Computed values

## MnCo7 [P4/mmm], -2% biaxial strain in the (110) plane
PBE results
c-axis length: 2.734 Å
volumetric mass density: 8.827 g/cc
average nearest-neighbor distance: 2.398 Å
shortest Co nearest-neighbour distance: 2.393 Å
maximum distance from Co to its first-shell neighbors: 2.462 Å
strain perpendicular to the (110) plane: 1.366 %